Calculated properties

dangling bond of As3≡Ga• type near the In0.5Ga0.5As(110)/Al2O3 interface, 1.1 Å deep in In0.5Ga0.5As, from interface 1 at its top (110) face bordering Al2O3
functional: HISS
remark: one site in one model; shallow levels aren't counted
charge state stable throughout the band gap of In0.5Ga0.5As: 1 e